Calculated properties

[PW6B95-D3(BJ)//ωB97X-D3(BJ)] bimolecular gas-phase abstraction step SiH3 + VCl4 → SiH3Cl + VCl3 (remark: the same calculation in ωB97M-V missed its lab check on transition metals' reaction enthalpies): ΔHr(T = 298 K) = -170.0 kJ/mol
[PBE0-D3(BJ)//ωB97X-D3(BJ)] gas-phase reaction Si(OCH3)3(CH2CH2CH3) + B(OH)(OSiH3)2 → Si(OCH3)2(CH2CH2CH3)(OB(OSiH3)2) + CH3OH, second reactant: a molecular model of boron's hydroxyl; surface modeled: silica (remark: not checked against measurements): ΔHr(T = 298 K) = -10.4 kJ/mol
[PBE0-D3(BJ)//ωB97X-D3(BJ)] the gas-phase protolysis Ru(EtCp)(dmpd) + CH3OH → Ru(CH3O)(dmpd) + EtCpH, EtCpH: 1-ethylcyclopentadiene, dmpd: 2,4-dimethylpentadienyl (remark: the same calculation in ωB97M-V missed its lab check on transition metals' reaction enthalpies): ΔHr(T = 298 K) = 208.1 kJ/mol
[PBE0-D3(BJ)] gas-phase reaction P(OEt)3 + H2O → P(OH)(OEt)2 + EtOH (remark: not checked against measurements): 298 K reaction enthalpy = 9.4 kJ/mol, molar reaction entropy Δ_rS_m at 298 K and 1 bar = 28 J/(mol K)
[PBE0-D3(BJ)//ωB97X-D3(BJ)] gas-phase silylation Pt(MeCp)(CH3)3 + Si2H6 → Pt(MeCp)(SiH3)(CH3)2 + SiH3CH3 (remark: not checked against measurements): ΔHr(T = 298 K) = -114.3 kJ/mol
[r2SCAN-D4//ωB97X-D3(BJ)] TiCl4 + SiH2 → Ti(SiH2Cl)Cl3 (insertion, gas phase) (remark: the same calculation in ωB97M-V missed its lab check on transition metals' reaction enthalpies): ΔHr(T = 298 K) = -164.3 kJ/mol
[PW6B95-D3(BJ)//ωB97X-D3(BJ)] gas-phase addition reaction of RuO4 with BH3 giving RuH(O)3(BH2O) (remark: not checked against measurements; a species has a lower, rearranged form): ΔHr(T = 298 K) = -84.0 kJ/mol
[ωB97M(2)//PBE0-D3(BJ)] gas-phase reaction Al(CH3O)Cl2 → Al(CH3O)Cl + Cl (remark: not checked against measurements): ΔHr(T = 298 K) = 485.1 kJ/mol
[ωB97M-V//ωB97X-D3(BJ)] gas-phase abstraction Ru(PhEt)(chd) + OH → Ru(cyclo[C(CH2CH2)CHCHCHCHCH])(chd) + H2O, PhEt: ethylbenzene, chd: 1,3-cyclohexadiene (remark: this method missed its lab check on transition metals' reaction enthalpies): ΔHr(T = 298 K) = -67.4 kJ/mol, reaction Gibbs energy ΔrG at 100 °C and 1 bar = -71.4 kJ/mol, reaction Gibbs energy ΔrG at 200 °C and 1 bar = -73.0 kJ/mol, reaction Gibbs energy ΔrG at 300 °C and 1 bar = -74.7 kJ/mol, reaction Gibbs energy ΔrG at 400 °C and 1 bar = -76.5 kJ/mol
[ωB97M-V//ωB97X-D3(BJ)] the gas-phase ligand exchange Rh(C2H4)2(acac) + AlH3 → RhH(C2H4)2 + AlH2(acac), acac: acetylacetonate (remark: not checked against measurements): ΔHr(T = 298 K) = -124.3 kJ/mol, reaction Gibbs energy ΔrG at 100 °C and 1 bar = -139.5 kJ/mol, reaction Gibbs energy ΔrG at 200 °C and 1 bar = -143.8 kJ/mol, reaction Gibbs energy ΔrG at 300 °C and 1 bar = -148.2 kJ/mol, reaction Gibbs energy ΔrG at 400 °C and 1 bar = -152.6 kJ/mol
[PW6B95-D3(BJ)//ωB97X-D3(BJ)] gas-phase ligand exchange Pt(CH3)3Cp + AlH3 → PtH(CH3)2Cp + AlH2(CH3) (remark: not checked against measurements): ΔHr(T = 298 K) = -57.6 kJ/mol
[CCSD(T)//ωB97X-D3(BJ)] gas-phase formation of TiClI3 and BCl2I from TiI4 and BCl3 via ligand exchange (remark: not checked against measurements): ΔHr(T = 298 K) = 22.0 kJ/mol
[r2SCAN-D4//PBE0-D3(BJ)] gas-phase reaction TiEt4 + H2O → TiEt3(OH) + C2H6 (remark: not checked against measurements): 298 K reaction enthalpy = -184.7 kJ/mol
[ωB97M-V//PBE0-D3(BJ)] gas-phase reaction VBr4 + H2O → VBr3(OH) + HBr (remark: not checked against measurements): 298 K reaction enthalpy = 5.0 kJ/mol, ΔG (298 K, 1 bar) = 0.0 kJ/mol, ΔG (500 K, 1 bar) = -5 kJ/mol, ΔG (700 K, 1 bar) = -11 kJ/mol
[CCSD(T)//ωB97X-D3(BJ)] gas-phase ligand exchange Rh(CH2CHCHCH2)Cp + AlH3 → RhH(CH2CHCHCH2) + AlH2Cp (remark: not checked against measurements): ΔHr(T = 298 K) = 185.9 kJ/mol
[r2SCAN-D4//PBE0-D3(BJ)] gas-phase reaction TiMe4 + H2S → TiMe3(SH) + CH4 (remark: not checked against measurements): 298 K reaction enthalpy = -139.7 kJ/mol
[ωB97M(2)//PBE0-D3(BJ)] gas-phase reaction TeH(NEtMe) → TeH2 + MeN=CHMe (remark: not checked against measurements): 298 K reaction enthalpy = 24.3 kJ/mol
[r2SCAN-D4//PBE0-D3(BJ)] the gas-phase reaction ZnCl(NEt2) → ZnCl(NHEt) + C2H4 (remark: not checked against measurements): 298 K reaction enthalpy = 90.6 kJ/mol
[r2SCAN+rVV10//PBE0-D3(BJ)] gas-phase reaction Cu(hfac)(vtms) → Cu(hfac) + vtms, hfac: hexafluoroacetylacetonate, vtms: vinyltrimethylsilane, SiC5H12 (remark: not checked against measurements): ΔHr(T = 298 K) = 219.3 kJ/mol
[ωB97M-V//PBE0-D3(BJ)] the gas-phase reaction RuHF2 → RuF + HF (remark: not checked against measurements; spin-orbit coupling is treated only roughly): 298 K reaction enthalpy = 172.5 kJ/mol, ΔG (298 K, 1 bar) = 137 kJ/mol, ΔG (500 K, 1 bar) = 113 kJ/mol, ΔG (700 K, 1 bar) = 88 kJ/mol
[PW6B95-D3(BJ)//ωB97X-D3(BJ)] gas-phase reaction between NiCl2 and atomic H yielding NiCl and HCl by abstraction (remark: the same calculation in ωB97M-V missed its lab check on transition metals' reaction enthalpies): ΔHr(T = 298 K) = -77.4 kJ/mol
[PW6B95-D3(BJ)//ωB97X-D3(BJ)] the gas-phase silylation NiCl2 + SiH4 → Ni(SiH3)Cl + HCl (remark: not checked against measurements): ΔHr(T = 298 K) = 122.3 kJ/mol
[PW6B95-D3(BJ)//ωB97X-D3(BJ)] homogeneous gas-phase protolytic reaction between NbF5 and CH3OH producing Nb(CH3O)F4 and HF (remark: the same calculation in ωB97M-V missed its lab check on transition metals' reaction enthalpies): ΔHr(T = 298 K) = 0.3 kJ/mol
[ωB97M(2)//PBE0-D3(BJ)] gas-phase reaction Hf(N(CH3)2)3Cp → Hf(N(CH3)2)3 + Cp (remark: not checked against measurements): ΔHr(T = 298 K) = 439.1 kJ/mol